Calculated properties

r²SCAN+rVV10 with HSE06 band edges predicts that cubic K3OI(100)/cubic SrTiO3(110), fit 3 has a VBM of K3OI relative to SrTiO3 of 2.19 eV and a CBM of K3OI relative to SrTiO3 of 1.21 eV.